{"formula": "As3Ga4InSb2", "sg": "R3m, #160", "xc": "r²SCAN", "E_f [eV per atom]": -0.3}
{"formula": "1T-VSe2", "sg": "P-3m1", "xc": "AM05+SOC", "magnetic moment [μ_B/atom]": 0.2}
{"formula": "Al3AsSb2", "sg": "I-4m2, #119", "case": "uniaxially strained by -3% along [001]", "xc": "PET-OMat-S+D3(BJ) (machine-learned potential)", "energy relative to the unstrained structure [meV atom⁻¹]": 4.337, "axial stress under uniaxial loading (tensile positive) [GPa]": -1.604}
{"formula": "Ni3Sr", "sg": "R-3m, #166", "xc": "HSE", "lowest Γ-point phonon frequency excluding acoustic modes (imaginary reported as negative) [cm⁻¹]": -116.7}
{"formula": "La3SnZn2", "sg": "P4/mmm, #123", "xc": "r²SCAN", "density [g/cm³]": 6.603, "avg. NN distance rNN [Å]": 3.277, "unit cell dimension a [Å]": 3.768, "unit-cell edge length c [Å]": 11.80, "avg. NN distance at the Sn site (8 neighbors) [Å]": 3.421}
{"formula": "AgTaO3", "sg": "C2/m", "case": "+0.8% biaxial strain in the (010) plane", "xc": "PET-OMAD-S (machine-learned potential)", "energy relative to the unstrained structure [meV atom⁻¹]": 0.941, "mean in-plane stress (negative in compression) [GPa]": 1.321}
{"formula": "KAg2SbSe4", "sg": "I-42m", "xc": "GGA-PBEsol", "volume per atom [Å³ per atom]": 28}
{"formula": "AgSe3SrY", "sg": "Cmcm, #63", "xc": "GGA-PBEsol", "polycrystalline transverse sound velocity [km s⁻¹]": 1.645, "ΘD (elastic) [K]": 189.5}
{"formula": "HgMn3S2Te2", "sg": "Cm, #8", "xc": "GGA-PBEsol", "magnetic moment [μ_B/atom]": 0.0}
{"formula": "Al2BiO8Sb", "sg": "Immm, #71", "xc": "RPA@r²SCAN", "E_mix (ref. AlBiO4 and AlSbO4, both Cmmm) [meV atom⁻¹]": 2.601}
{"formula": "AlGaInP3", "sg": "P3m1, #156", "xc": "DFT-LDA", "remark": "doubtful: it includes the strain energy of another functional's geometry", "E_f [eV per atom]": -0.4}
{"formula": "BrCl5Hg4I2", "sg": "Fmm2, #42", "xc": "PET-OMAD-S+D3(BJ) (machine-learned potential)", "remark": "doubtful: it relaxed to a cell whose proportions differ from the given one's by over 8%", "highest phonon frequency at q = 0 for the cell used in the calculation [cm⁻¹]": 263.4, "E_mix (ref. Hg2Br3I and Hg2Cl3I, both Pmm2) [meV atom⁻¹]": 4.238}
{"formula": "GeSi2Sn2", "sg": "R-3m, #166", "xc": "PET-MAD-S 1.6 (machine-learned potential)", "volume per atom [Å³ per atom]": 26}
{"formula": "Cl2FOP", "sg": "P21/c, #14", "case": "at a pressure of 6 GPa", "xc": "r²SCAN+D4", "volume per atom [Å³ per atom]": 16}
{"formula": "MgNSc2Ti", "sg": "P4/mmm, #123", "xc": "HSE", "computed E_gap [eV]": 0.0}
{"formula": "KSbS2", "sg": "P-3m1", "xc": "PET-OMAD-S+D3(BJ) (machine-learned potential)", "modulus of rigidity (Hill average) [GPa]": 23.46, "Young's modulus (Voigt–Reuss–Hill average) [GPa]": 59.97, "c11 [GPa]": 70.89, "c12 [GPa]": 33.89, "c13 [GPa]": 28.06, "c33 [GPa]": 84.39}
{"formula": "Ca2Cl3I", "sg": "Cm, #8", "xc": "HSE06+D3(BJ)", "E_f [eV per atom]": -2.5}
{"formula": "Nb3Pt2V3", "sg": "Pmm2, #25", "xc": "HSE", "E_f [eV per atom]": -0.4}
{"formula": "TaRhSn", "sg": "F-43m", "xc": "MS-PBEl", "E_f [eV per atom]": -0.5}
{"formula": "AlRu3Ti2", "sg": "P4/mmm, #123", "case": "+3.6% isotropic strain within the (001) plane", "xc": "r²SCAN", "unit cell dimension a [Å]": 3.157, "unit-cell edge length c [Å]": 8.885, "density [g/cm³]": 7.987, "avg. NN distance rNN [Å]": 2.670, "shortest bond length from Al to its first coordination sphere [Å]": 2.668, "longest Al bond length in the first coordination shell [Å]": 2.668}
{"formula": "cubic spinel zinc gallium oxide", "case": "uniaxial [111] strain of -1.5%, laterally clamped", "xc": "DFT-LDA", "computed E_gap [eV]": 2.6}
{"formula": "PbGe7", "sg": "P-4m2", "xc": "r²SCAN", "density of states within about 0.2 eV of the Fermi energy [states/eV per atom]": 0.041}
{"formula": "CuGa4Ir", "sg": "I422, #97", "xc": "GGA-PBEsol", "ρλ figure of merit for c-axis transport [10⁻¹⁶ Ω m²]": 13.38}
{"formula": "AsIn2N", "sg": "P4/mmm, #123", "case": "at a pressure of 2 GPa", "xc": "r²SCAN", "volumetric change [%]": -1.935}